Computed values

formula & symmetry & functional & unsigned quadrupole coupling constant (QCC) of Mn [MHz] & Mn NQR frequency ν$_{NQR}$ (highest line) [MHz] \\
\hline
Ca$_{4}$Mn$_{2}$O$_{7}$ & Cmce & r²SCAN+U & 21.1 & 5.73 \\